DFT results

Compound	Space group	Case	Method	Result	experiment
LaPd2In	P63/mmc	(11-20) surface	r2SCAN meta-GGA	surface energy σ 1.09 J/m^2	-
Sc5As2	C2/c	(010) surface	r2SCAN meta-GGA	surface energy σ 1.20 J/m^2	-
MgCdTe2	R3m	-	r2SCAN meta-GGA	ρ 4.72 g/cm3; decomposition energy (negative if stable) 2 meV atom⁻¹; cohesive energy per atom 2.64 eV/atom	-
MgZn3O4	Cm	-	r2SCAN meta-GGA	average volume per atom 11.8 Å^3/atom	-
Ba2HgS3	Pnma	-	r2SCAN+rVV10	ρ 5.66 g/cm3; decomposition energy (negative if stable) -6 meV atom⁻¹; cohesive energy per atom 4.15 eV/atom	density = 5.59 g/cm³ (measured density)
Na3Pd4Ge4	I-43m	-	r2SCAN meta-GGA	formation energy -0.41 eV/atom	-
CaHfO3 (calcium hafnate)	Cmcm	-	r2SCAN meta-GGA	bulk elastic modulus 153 GPa	-
Ba3Y2Cu2PtO10	C2/m	temperature: 300, grain: 50	Boltzmann equation in r2SCAN+U	mean relative phonon linewidth at 300 K (BTE, r2SCAN+U) 2.10 %; relative contribution of phonon coherences to the lattice thermal conductivity at 300 K (BTE, r2SCAN+U) 10.35 %	-